DFT results

sodium bismuth sulfide (NaBiS$_{2}$) [No. 123] was studied in PET-OMAD-S (machine-learned potential), where its energy relative to the Fdd2 order equals 67.21 meV/atom.